DFT results

Compound; Space group; System; Theory; Remark; Energy of formation [eV]
D022 niobium trialuminide; -; Al_Nb⁰, niobium-rich, 36 atoms/cell; optB86b-vdW; doubtful: it includes the strain energy of another functional's geometry; 3.6
Li2ZnGeO4 (lithium zinc germanate); Pmn21, #31; v_Li⁰, pure-element reservoirs, 32-atom supercell; HSE06; doubtful: it includes the strain energy of another functional's geometry; 6.3
BaMgS2O8; R-3, #148; v_Mg⁰, pure-element reservoirs, 48-atom supercell; r2SCAN; -; 11.4
Mg3CdZn3O7; Cm, #8; v_O⁰ (site 1 of 7), pure-element reservoirs, 28-atom supercell; MACE-MPA-0 (machine-learned potential); -; 3.8
GaAl3As3Sb; P3m1, #156; v_As⁰ (next to 3 Al and 1 Ga), pure-element reservoirs, 32-atom supercell; r2SCAN; -; 4.2
HfZr2Cu; P4/mmm, #123; Zr_i⁰, pure-element reservoirs, 32-atom supercell; r2SCAN; -; 3.6
Ag5BiTe6; C2/m, #12; Te_i⁰, pure-element reservoirs, 36-atom supercell; PET-OMat-S (machine-learned potential); -; 0.9
BeCdGe2As4; I-4; neutral Ge-on-As antisite, 32-atom cell, from the pure elements; PBEsol; -; 0.8
Hf4ZrS9Se; P3m1, #156; S_i⁰, pure-element reservoirs, 45-atom supercell; r2SCAN+D3(BJ)-ATM+SOC; doubtful: it includes the strain energy of another functional's geometry; 1.3
MgZnSe2; Cm, #8; v_Mg⁰ (site 2 of 4), pure-element reservoirs, 32-atom supercell; HSE06; doubtful: it includes the strain energy of another functional's geometry; 5.6
Pd5AuAg2; Pbam, #55; v_Ag⁰, pure-element reservoirs, 32-atom supercell; r2SCAN+SOC; doubtful: it includes the strain energy of another functional's geometry; 1.5
Mg2CdTeO6; R3; neutral Mg vacancy (site 2 of 2), 40-atom cell, from the pure elements; PBEsol+D3(BJ); doubtful: it includes the strain energy of another functional's geometry; 9.3